NaIn3P2Te2 [P-4m2] / DFT (r2SCAN) / formation enthalpy: -0.53 eV atom⁻¹